DFT results

With DFT (r2SCAN), we obtain for TaNbMo$_4$P$_6$ (space group Cm, No. 8) (-4.5% isotropic strain within the (100) plane) a strain-induced change in total energy of 84.10 meV per atom and an avg. in-plane stress (+ = tension) of -20.13 GPa.